DFT results

With RPBE ΔSCF on r2SCAN+rVV10 geometries, we obtain for a surface Cu atom (bonded to 9 Cu, and to N of the adsorbate; 0.1 Å above the adsorbate-free surface's top heavy atom; one of 4 alike) beside the adsorbed product of the step N2H4 → NH2* + NH2* (N2H4 dissociates at its N-N bond) on bare Cu(111) surface (1.14 nm⁻² coverage) (remark: the product may have lower forms) a Cu 2p3/2 core-level binding energy (CLBE, Fermi-level reference, aligned to one measured peak) of 932.52 eV and a copper 2p3/2 core-electron binding energy shift (ΔCEBE) from the same level in the substrate of -0.29 eV.
With HSE06 ΔSCF on r2SCAN+rVV10 geometries, we obtain for a surface Cu atom (bonded to O, and to O of the adsorbate; 0.6 Å below the adsorbate-free surface's top heavy atom) beside intact adsorbed HCOOH on bare Cu2O(111) (coverage 0.81 per nm²) (remark: its lab check passed, but had no case like this; another termination may be more stable; the surface is metastable, as it has a lower form; partly dissociated, with a bond stretched by over 18%; includes a rearrangement of the slab; its calibration, in a metal, may not carry over; less sure for a transition metal in a compound) a binding energy Eb of the copper 2p3/2 level with respect to the vacuum level of the surface without adsorbates (calibrated to one measured line) of 937.66 eV.